Compound & Symmetry & System & Functional & Remark & Result \\
\hline
AgSn₂Te₃ & Immm, #71 & +1% [010] uniaxial strain & DFT (PBEsol) & without LO-TO splitting & top optical phonon 122 cm-1 \\
AlPO₂S₂ & P1, #1 & - & DFT (PBEsol) & - & hole mass (harmonic mean over directions) 1.271 m_e; shear modulus (Hill average) 19.70 GPa; Young's modulus (Hill average) 47.12 GPa; Poisson's ratio (Hill average) 0.196; longitudinal speed of sound in a polycrystal 4.815 km/s \\
SrZnW₂O₈ & I4̄, #82 & - & DFT (r2SCAN) & doubtful: two programs disagree under PBEsol & hole mass (harmonic mean over directions) 2.140 m_e \\
Ta2WCu & Fm-3m & - & SevenNet-0 (machine-learned potential) & - & lowest optical phonon at the zone centre (negative if imaginary) 64.48 cm⁻¹ \\
TaRhNi2 & I-4m2 & - & DFT (PBEsol) & - & lowest optical phonon at the zone centre (negative if imaginary) 159.5 cm⁻¹; resistivity from phonons at 300 K (in the basal plane) 19.27 μΩ cm; resistivity from phonons at 300 K (along c) 20.25 μΩ cm; electrons' mean free path at 300 K 6.562 nm \\
vacancy-ordered double perovskite Cs₂TeCl₆ & Fm3̄m, #225 & - & DFT (PBEsol) & - & shear modulus (Hill average) 6.18 GPa; Young's modulus (Hill average) 15.63 GPa; elastic constant C11 17.65 GPa; elastic constant C12 7.77 GPa; elastic constant C44 7.18 GPa \\
BeCdPo₂ & Pmn2₁, #31 & - & DFT (PBEsol) & - & elastic Debye temperature 168.2 K \\
Ir3In2Al & P4/mmm & +3.6% biaxial strain in the (001) plane & DFT (r2SCAN) & - & lowest optical phonon at the zone centre (negative if imaginary) 65.58 cm⁻¹ \\
TiPdCu & I4mm, #107 & - & DFT (PBEsol) & - & density of states within about 0.2 eV of the Fermi level 0.617 states/eV per atom; mean Fermi velocity 2.845 10⁵ m/s; shear modulus (Hill average) 51.47 GPa; Young's modulus (Hill average) 140.6 GPa; elastic constant C11 198.2 GPa; elastic constant C12 184.4 GPa \\
SrCaTiPtO₆ & I4̄, #82 & - & MACE-MPA-0 (machine-learned potential) & - & highest zone-centre vibration of the computed cell 727.5 cm⁻¹ \\
H4NF & P-43m & - & DFT (PBEsol) & - & lowest optical phonon at the zone centre (negative if imaginary) 240.3 cm⁻¹ \\
Rb2Na3LiH6 & C2 & - & DFT (PBEsol) & - & bulk modulus 18 GPa \\
Nb₈AsP₇ & Cmm2, #35 & under biaxial strain of -0.8% in the (010) plane & DFT (PBEsol) & without LO-TO splitting & top optical phonon 415 cm-1 \\
Cd₂OSe & P3m1, #156 & external pressure of 1 GPa & PET-MAD-S 1.6 (machine-learned potential) & - & lowest optical phonon at the zone centre (negative if imaginary) 38.91 cm⁻¹ \\
Pt₂Cu₃ & C2/m, #12 & - & hybrid DFT (HSE06) & - & energy of formation -0.16 eV/atom \\
Ba₂Mg₂AlGa₅ & C222, #21 & - & r2SCAN+D3(BJ)-ATM & - & energy of formation -0.44 eV/atom \\
RuW₂N₃ & Cm, #8 & - & PBEsol+DMFT & - & largest lasting moment of a d shell in the paramagnet 0.055 μB; largest instantaneous moment of a d shell 1.559 μB; mass enhancement of the quasiparticles 1.071 \\
La₃AsS₂ & Immm, #71 & - & DFT (r2SCAN) & - & volume 27.0 Å³/atom \\
ScGaAl₂N₄ & Cmmm, #65 & - & DFT (PBEsol) & - & mean electron mass 0.52 m_e \\
PdAu₃N & Pm3̄m, #221 & - & DFT (PBEsol) & - & calculated band gap 0.00 eV \\
B₂AlInPAs₃ & Cm, #8 & - & hybrid DFT (HSE06) & - & volume 18.7 Å³/atom \\
Ba₄Pt & Pm3̄m, #221 & - & DFT (PBEsol) & - & volume 48.4 Å³/atom \\
MgAg2SnSe4 & P-42m & +1.5% uniaxial strain along [001] & DFT (r2SCAN) & - & lattice constant a 5.896 Å; lattice constant c 6.318 Å; density 5.101 g/cm³; mean distance to the nearest neighbour 2.591 Å; shortest distance from Ag to its first shell of neighbours 2.654 Å; longest distance from Ag to its first shell of neighbours 2.654 Å \\
KZrF₅ & Immm, #71 & under biaxial strain of -0.5% in the (001) plane & DD-r2SCANH & - & calculated band gap 12.81 eV \\